DFT results

With MACE-MPA-0 (machine-learned potential), we obtain for Cd₂SbAsS₄Br₂ (Cm, no. 8) (remark: doubtful: the cell and its end members may not have kept one structure) an excess enthalpy over a mechanical mixture of C2/m CdAsS₂Br and C2/m CdSbS₂Br of 1.459 meV/atom.